rev-vdW-DF2 predicts that N2H4 adsorbed on a Ru(0001) slab already carrying 1.9 chd per nm² (1.59 nm² cell, chd: 1,3-cyclohexadiene) (remark: this method missed its lab check on clean surfaces; the clean surface's cell may differ in width) has a weakening of adsorption relative to the clean surface (positive if weaker) of 0.49 eV.
RPBE//rev-vdW-DF2 predicts that NO adsorbed on Rh(111) precovered with hexafluoroacetylacetonate at 1.3 per nm² (1.57 nm² cell, hfac: hexafluoroacetylacetonate) (remark: the same calculation in rev-vdW-DF2 missed its lab check on clean surfaces; the clean surface's cell may differ in width) has a weakening of adsorption relative to the clean surface (positive if weaker) of 0.10 eV.
optB88-vdW//rev-vdW-DF2 predicts that Mo(N(CH3)2)4 on Mo(321) with 10.8 H atoms per nm² preadsorbed (cell cross-section 1.67 nm^2) (remark: the same calculation in rev-vdW-DF2 missed its lab check on clean surfaces; an adsorbed state may be short-lived) has a weakening of adsorption relative to the clean surface (positive if weaker) of 1.46 eV.